Simulation summary

When wolframite TaInO4 (space group P2/c) is calculated with PBEsol, the Ta–neighbour distance averaged over the 6 closest atoms is 2.002 Å.